First-principles data

Calculations on the reaction O-H* + AlCl3 → O-AlCl2* + HCl on methylated a-SiO2 (SiOCH model) with 2.8 Si-CH3 and 1.4 OH per nm² (1.45 nm² periodic slab model) with rev-vdW-DF2//r2SCAN+rVV10 (remark: r2SCAN+rVV10 missed its lab check on barriers; a lower path may exist; one patch of a glass that a learned potential made; the slab may have a lower form) yield an activation barrier (from the adsorbed state) of 0.67 eV and a transition-state energy (relative to the separated reactants) of -0.57 eV.